Formula & Symmetry & Case & Theory & Remark & Result \\
\hline
TiIrZnGa & F-43m & (110) surface, 6.5 Å film & HISS+SOC & doubtful & work function Φ 4.39 eV \\
Ti$_3$Pd$_3$Ge$_2$Si & - & (10$\bar{1}$0) thin film, approximately 11 Å thick, indexed in the ordered unit cell, with Pt on the outermost Ge sites & PBEsol & - & work function Φ 4.26 eV \\
TiCo4Cu & F-43m & - & OFR2 & doubtful & electronic density of states near the Fermi level (within about 0.4 eV) 1.068 states/eV per atom; degree of spin polarisation around E$_F$ -57.81 %; max. atomic spin moment m$_s$ 1.420 μ_B \\
Gd$_3$CoAlS$_7$ & P6$_3$ & neutral cobalt antisite on the gadolinium site (CoGd), relative to the pure elements, supercell of 24 atoms & MACE-MPA-0 (machine-learned potential) & - & energy of formation 5.81 eV \\
Zr$_5$Te$_4$ & I4/m & boron atom occupying a tellurium lattice site (BTe), substitution level 1/12 & r2SCAN+SOC & - & electronic density of states near the Fermi level (within about 0.4 eV) 0.679 states/eV per atom \\
Pd$_7$Au$_5$(100) surface & C2/m & thickness t = 19.2 Å & GAM & doubtful: it includes the strain energy of another functional's geometry & surface formation energy 0.89 J m-2 \\
CoNi$_3$Al$_3$(100) surface & Imm2 & thickness t = 4.0 Å & r²SCAN & - & calculated energy band gap 0.00 eV \\
TiV$_2$(110) surface & I4/mmm & thickness t = 10.7 Å & BEEF-vdW & - & work function Φ 4.71 eV \\
Sc3Rh4Ga & R-3m & Pt substituting for Rh (8-fold site), 1 in 16 & PBEsol & - & electronic density of states near the Fermi level (within about 0.4 eV) 0.409 states/eV per atom \\
SrInBi$_2$ & P4/mmm & neutral bismuth vacancy (VBi), periodic cell with 32 atoms & HSE06 & - & electronic density of states near the Fermi level (within about 0.4 eV) 0.411 states/eV per atom \\
HfPt$_4$S$_4$Se$_6$ & Cm & 2D sheet, 2 layers thick & HSE06+D3(BJ) & - & calculated direct gap E$_g$,dir 1.406 eV \\
L-Mg$_2$NF(110) surface & - & thickness t = 7.4 Å & PBEsol & - & conduction band minimum below the vacuum level 3.62 eV \\
TaCuZn2 & P4/mmm & (110) surface, 3.9 Å film & MACE-MPA-0 (machine-learned potential) & - & surface formation energy 1.49 J m-2 \\
KVCl$_6$ & Imm2 & - & WC & - & calculated energy band gap 0.70 eV \\
TlTaSe$_3$(010) surface & Pnma & thickness t = 5.4 Å & HSE06 & - & surface formation energy 0.26 J m-2 \\
aluminum tetraoxycarbide & Cmc2$_1$ & niobium atom occupying an aluminum lattice site (NbAl) (site 3 of 3), dopant: Nb, 4.17% & r²SCAN & - & total spin moment per cell 2 μ_B \\
NiTa$_2$F$_{12}$ & P$\bar{1}$ & 2D sheet, 2 layers thick & HSE03 & - & max. atomic spin moment m$_s$ 1.809 μ_B \\
K$_2$CuVS$_4$(100) surface & Fddd & thickness t = 5.3 Å & r2SCAN+rVV10 & doubtful: it includes the strain energy of another functional's geometry & surface formation energy 0.97 J m-2 \\
Mg5Sb & Cmmm & (100) surface, 11.1 Å film & r²SCAN & - & work function Φ 3.67 eV \\
Mg$_3$RhAg$_2$(10$\bar{1}$0) surface & P$\bar{3}$m1 & thickness t = 7.8 Å & MACE-MPA-0 (machine-learned potential) & - & surface formation energy 1.09 J m-2 \\
LaRh$_2$Si$_2$N(100) surface & I4/mmm & thickness t = 8.0 Å & HSE12s & - & calculated energy band gap 0.00 eV \\
LiBSe2 & I-42d & - & PBEsol & - & ΔH$_f$ -0.57 eV/atom \\
Ta4SeS11 & Pm & - & r2SCAN+D3(BJ) & - & volume 18.9 A^3/atom \\
SnSSe & P6$_3$mc & 2D sheet, 3 layers thick & PBE0@PBE & doubtful & E$_{vac}$ − E$_{VBM}$ 7.25 eV \\
MoVS$_2$Se$_2$ & Pm & neutral selenium vacancy (Vac$_\text{Se}$) (site 1 of 4), periodic cell with 24 atoms & r²SCAN & - & electronic density of states near the Fermi level (within about 0.4 eV) 0.208 states/eV per atom; degree of spin polarisation around E$_F$ 11.48 %; total spin moment per cell 1.821 μ_B; max. atomic spin moment m$_s$ 0.691 μ_B \\
HfSnGe$_2$O$_8$(010) surface & Imm2 & thickness t = 9.9 Å & r2SCAN+D3(BJ) & - & surface formation energy 1.35 J m-2 \\
TaRh & P4/mmm & (101) surface, 9.1 Å film & HISS+SOC & doubtful: the cells may differ in a second way, such as a distortion that only some of them made, so their differences needn't come from the stated change & electronic density of states near the Fermi level (within about 0.2 eV) 0.625 states/eV per atom \\
beryllium diphosphide(001) surface & P2$_1$/c & thickness t = 6.9 Å & HLE17 & - & E$_{vac}$ − E$_{VBM}$ 6.40 eV \\
Sn$_4$S$_3$Se$_2$Te$_3$ & P3m1 & neutral sulfur antisite on the tin site (SSn) (site 1 of 4), relative to the pure elements, supercell of 36 atoms & vdW-DF & doubtful: it includes the strain energy of another functional's geometry & energy of formation 0.83 eV \\
Tl$_2$O$_2$ClBr & Pmm2 & selenium atom occupying a bromine lattice site (SeBr), substitution level 1/4 & HSE06+D3 & - & unit cell dimension a 3.739 Å; lattice parameter b 4.138 Å; c lattice constant 8.602 Å; doped-site bond distance d$_{avg}$, averaged over the 2 nearest neighbours 2.703 Å; change in average atomic volume -0.426 % \\
Mg$_2$NiAg(110) surface & Fm$\bar{3}$m & thickness t = 4.5 Å & PET-OMat-S (machine-learned potential) & - & surface formation energy 0.89 J m-2 \\
In5Sn2Bi4 & P2/m & neutral In vacancy (site 3 of 3), 33-atom cell & r2SCAN-L & - & electronic density of states near the Fermi level (within about 0.4 eV) 0.494 states/eV per atom \\